Calculated properties

Formula; Case; Method; Remark; Result
a-InGaZnO4 with OH coverage of 6.9 nm⁻²; "surface Zn atom (bonded to 3 O, and to I of the adsorbate; 0.8 Å below the adsorbate-free surface's top heavy atom) beside reacted SiH2I2 (split into SiH2 (on O), I (on Zn) and I (on In)), adsorbate coverage of 0.86 per nm²"; r²SCAN+rVV10; "one small patch, and a learned potential made the glass; the surface is metastable, as it has a lower form; other products may be lower"; "min. Zn-O bond distance 1.95 Å; length of the longest zinc–oxygen bond 2.03 Å; r(Zn_surf–I_ads) 2.52 Å"
fluorinated wurtzite ZnO(0001), with 5.6 bridging F per nm²; "surface Zn atom (bonded to 3 O and F; 1.3 Å below the surface's top heavy atom; one of 6 alike)"; r²SCAN+rVV10; the slab has an unscreened polarization field; "min. Zn-O bond distance 1.93 Å; length of the longest zinc–oxygen bond 1.94 Å; Zn-F bond distance 2.07 Å"